First-principles data

r²SCAN+rVV10 predicts that a Br atom (bonded to Sn; one of 4 alike) of gaseous tin tetrabromide (SnBr4) (gas phase, single molecule) has an internuclear distance of the bromine-tin bond of 2.45 angstrom.